CCSD(T)//ωB97X-D3(BJ) gives the gas-phase dissociative ionization e⁻ + CoMe(CO) → Co(CO)⁺ + CH3 + 2 e⁻ (remark: not checked against measurements) a thermochemical reaction threshold ΔE(0 K) of 9.75 eV.
DFT-HSE06 predicts that substitutional beryllium in Si (charge -1, spin 1/2, about C3v symmetry, nucleus: Si with 1 Be at 2.20 Å and 3 Si at 2.35 to 2.37 Å, 3.65 Å from the atom with the most spin, mean of 3 alike) (remark: probably depends on the cell's size) has a site spin magnetisation (Voronoi-cell integration) of 0.025 electrons, a p contribution to the site's PAW-sphere spin magnetisation of 0.010 electrons and an integrated d spin density inside the atomic PAW sphere of 0.002 electrons.
r²SCAN+rVV10 gives the reaction MoOF4 → MoOF3* + F* (opening one of the surface's Si-O bonds) on methylated amorphous SiO<sub>2</sub> with 2.8 Si-CH<sub>3</sub>/nm² and 1.4 OH/nm² (model of SiOCH) (in-plane cell area 1.45 nm²) (remark: one patch of a glass that a learned potential made; the slab may have a lower form) a length of the Mo-O bond created by the reaction, measured in the product of 1.87 Å and a length of the F-Si bond created by the reaction, measured in the product of 1.57 Å.
rev-vdW-DF2//r²SCAN+rVV10 predicts that SiMe3(OEt) adsorbed on bare α-MoO3(010) (not dissociated, surface concentration 0.77E14 cm-2) (remark: not checked against measurements; the gap nearly closes, so it's sensitive to the cell and method; at best metastable, as a reacted form is lower in r2SCAN+rVV10) has a ΔE<sub>ads</sub> (negative means binding) of -0.31 eV.
HSE06 on r²SCAN+rVV10 geometries gives an unsupported 3-cation-layer Hf<sub>0.5</sub>Zr<sub>0.5</sub>O<sub>2</sub> (111) slab cleaved from the monoclinic P21/c phase (alternately stacked hafnium and zirconium planes, uncoated) (remark: not checked against measurements; the k-mesh can miss a band edge) an ionization energy averaged over both surfaces of 7.77 eV, an EA (average of both surfaces) of 2.37 eV and a computed band-gap energy (counting any surface states) of 5.4 eV.
RPBE ΔSCF on r²SCAN+rVV10 geometries gives a Si atom (bonded to H and 3 N) of intact adsorbed SiH(NMe2)3 on bare Ir(111) (coverage 0.98 per nm²) (remark: its lab check passed, but had no case like this; at best metastable, as a reacted form is lower) a binding energy of the Si 2p3/2 photoemission line (zero at the Fermi level, calibrated using one measured line) of 101.11 eV.
rev-vdW-DF2 predicts that an ordered monolayer of the silanetriol C10H7F17O3Si (O-H* + R-Si(OH)3 → O-Si(OH)2R* + H2O, R = 1H,1H,2H,2H-perfluorodecyl) on α-Al<sub>2</sub>O<sub>3</sub>(0001) (hydroxylated, 15.3 μ-OH/nm²) (remark: not checked against measurements; the silanes aren't cross-linked; a small difference, which magnifies errors) has a grafting energy per additional molecule between grafting densities of 2.56 and 3.41 nm⁻² (negative = favourable) of -0.8 eV.
r²SCAN on r²SCAN+rVV10 geometries predicts that the reaction Si-Si + H2 → Si-H + H-Si of one molecule with one Si-Si bond in a-Si:H (10% H, H<sub>12</sub>Si<sub>108</sub> cell) (at one 2.34 Å bond selected for its low-energy transition state, attacked Si coordinated to 4 Si, leaving Si to 4 Si at 93°, 104° and 139° to that bond) (remark: not checked against measurements; a learned potential made the glass; some cells of the glass have a lower form) has an E(pre-reaction complex) − E(empty glass) − E(free molecule) of 0.31 eV.
DFT-HSE06 predicts that one N atom replacing one O atom in amorphous In-Ga-Zn oxide (In:Ga:Zn atomic ratio 1:3:2) (O site, original bond lengths Ga–O 1.84 Å, Zn–O 1.98 Å, Ga–O 2.01 Å, Zn–O 2.16 Å) (remark: a learned potential made the glass; not checked against measurements, and a related check on crystals missed; one site in one model) has an energy change on filling the oxygen vacancy from ½N<sub>2</sub> (charge 0 before and -1 after, Fermi level at the conduction band edge, negative if favourable) of -0.52 eV and an energy change on filling the oxygen vacancy from ½N<sub>2</sub> (charge +2 before and -1 after, Fermi level at the conduction band edge, negative if favourable) of -0.63 eV.
DFT-r2SCAN gives an In atom (bonded to 5 O; to 6 O without the defect; 2.54 Å from the defect) at interstitial H (charge +1; as a hydroxyl; nearest metals Ga at 2.3 Å, In at 2.5 Å, In at 2.8 Å, In at 3.1 Å and Zn at 3.2 Å) in amorphous InGaZnO4 (cooled at 3 K/ps) (remark: not checked against measurements; a learned potential made the glass; without the cell's charged background, about 0.2 eV higher per unit of positive charge; with the core hole its sign may differ) an In 1s binding energy shift in the initial-state approximation, relative to the In mean in the pristine film of 0.29 eV and an In 1s BE shift (initial state only, same atom, defective minus pristine) of 0.16 eV.
PW6B95-D3(BJ)//ωB97X-D3(BJ) predicts that the gas-phase reaction ZnCl<sub>2</sub> + HCOOH → Zn(HCOO)Cl + HCl (remark: the same calculation in ωB97M-V missed its lab check on activation energies; the saddle lies below the separated products) has an enthalpy of activation at 298 K (singlet pathway, from separated reactants) of 9.6 kJ mol⁻¹.
LAK on r²SCAN+rVV10 geometries predicts that hexagonal 2H-WSe<sub>2</sub> (P63/mmc) with W sites 4.17% occupied by Nb (6.7×10²⁰ dopants/cm³) (bulk layered material, ordered neutral dopants, lattice constants fixed at pristine r2SCAN+rVV10 values, SOC neglected) (remark: not checked against measurements; the sampled k-points may miss some valleys) has a VBM position above E<sub>F</sub> of 0.273 eV and an E<sub>C</sub> − E<sub>F</sub> of 1.432 eV.